DFT results

intermediate in the aqueous cleavage of the Si-Br bond of Si(SiH3)3-Br (a cluster model of silicon after a halogen's etch) by acid hydrolysis with H3O⁺, 6 further explicit waters, etchant at 1 mol/L, associative path; at this point: adduct by ωB97M-V/SMD//B3LYP-D4 => Si-Br WBO (bond to leaving group) 0.28, intrinsic atomic orbital (IAO) charge on the Si center 0.33 e, intrinsic atomic orbital (IAO) charge of the departing bromine -0.68 e, Si–O Wiberg index for the newly created bond 0.46